RuSbAs (Pmn2₁), Mn on the Ru site, 12.5% Mn-doped, at a (010) biaxial strain of -1% (ordered structure's axes) by PBE (remark: doubtful: the moment doesn't fit the electron count, so bands are partly filled on this k-mesh) → net spin moment of the cell 2.851 μB, largest spin moment on one atom 2.733 μB
lithium fluoride, O on the F site, 1 of 16 replaced by PBE → net spin moment of the cell 1 μB, largest spin moment on one atom 0.793 μB
demicheleite-(I) (bismuth sulfoiodide) (Pnma), Te on the I site, 1 of 8 replaced by LDA → net spin moment of the cell 1 μB, largest spin moment on one atom 0.749 μB
ordered W₀.₅Mo₀.₅O₃ (P4mm), neutral O-site vacancy (next to 1 W), 32-atom supercell by PBEsol (remark: doubtful) → net spin moment of the cell 0.430 μB, largest spin moment on one atom 0.028 μB
KO₃Br (R3m), neutral interstitial Br, 45-atom supercell by LDA → net spin moment of the cell 1 μB, largest spin moment on one atom 0.411 μB
Sn₂GeSSe₅, In on the Sn site (next to 2 S and 4 Se) in a sheet, with 7.14% indium by PBEsol (remark: doubtful) → net spin moment of the cell 0.984 μB
antimony sulfide (C2/m), Br on the S site (3-fold site), 1 of 18 replaced by vdW-DF-cx (remark: doubtful) → net spin moment of the cell 0.385 μB, largest spin moment on one atom 0.140 μB
delafossite cuprous aluminate (R3̄m), neutral Cu on the Al site, +0.8% biaxial strain in the (0001) plane, 28-atom supercell by PBEsol+U+D3(BJ) → net spin moment of the cell 2 μB, largest spin moment on one atom 0.793 μB